Computed values

Compound	System	Method	Length of the new Si-Si bond in the product [Å]	Length of the new H-Si bond in the product [Å]
clean adatom-reconstructed Si(111)-2×2	reaction Si3H8(g) → SiH(SiH3)2* + H* (dissociative adsorption; SiH(SiH3)2 goes to the Si adatom and H to the Si rest atom) at an adatom and the nearest rest atom (bare Si and bare Si), in-plane supercell area of 1.54 nm²	r²SCAN+rVV10	2.35	1.49
otherwise H-covered 3C-SiC(001)-2×1	reaction SiH2Cl2(g) → SiHCl2* + H* (dissociative adsorption) at the two atoms of one dimer (bare Si and bare Si), 1.52 nm² cell	r²SCAN+rVV10	2.38	1.48